## AgLa5S8 [No. 82]
HSE06 results
theoretical min. direct gap: 2.81 eV
theoretical SOC-corrected band gap: 2.44 eV

## MnPaSe3 [No. 63]
HSE06 results
theoretical min. direct gap: 1.25 eV